First-principles data

Formula; Space group; System; Method; Remark; Result
TiMoN2; P-6m2; (11-20) surface, 5.7 Å film; PBE; -; DOS within ~0.2 eV of E_F 0.867 states/eV per atom
NbTa2N3; Imm2; (0 1 0) surface, 13.5 Å film; PW91; -; DOS within ~0.2 eV of E_F 0.370 states/eV per atom
Pd4ZnAl; Pmn21; (100) surface, 6.1 Å film; PBEsol; -; surface energy σ 1.75 J m-2
ordered Hf0.75Zr0.25Se2; P-3m1; -; PBE+D3(BJ); -; compression modulus 37 GPa
ordered Sn0.25Si0.75; R3m; (11-20) surface, 12.2 Å film, hydrogen-capped; rVV10; -; ionisation energy 4.70 eV
CuAu-I-type MnPt; -; Mn-site Co (Co_{Mn}), 1 in 16; PBEsol; -; "DOS within ~0.4 eV of E_F 0.661 states/eV per atom; DOS spin polarization near E_F 13.35 %; cell spin magnetic moment 1.686 Bohr magnetons; highest spin magnetic moment among all atomic sites 3.441 Bohr magnetons"
In2Ga3AlAs6; C2; -; PBE; doubtful: the gap is so narrow that the bands may be crossed or inverted; theoretical electronic band gap 0.12 eV
VNbO5; Pmn2_1; (1 0 0) surface, 9.3 Å film; LAK; -; ionisation energy 7.15 eV
InB5Al2N8; I-4m2; -; PBEsol+D3(BJ); -; "theoretical widest band gap in the vicinity of the Fermi level 3.075 eV; theoretical HOMO-LUMO energy gap ΔE_HL 3.075 eV"
Sn3Sc; P6_3/mmc; -; PBEsol; -; DOS within ~0.4 eV of E_F 0.582 states/eV per atom
GeSb2Se4; R3m; -; PBE+D2; doubtful: the gap is so narrow that the bands may be inverted; m_e* 0.15 m0
ordered Hf0.25Zr0.25Ti0.5O2; P2; neutral interstitial Cu atom (Cu_{i}), 36-atom cell, from the pure elements; PBE; -; energy of formation 2.57 eV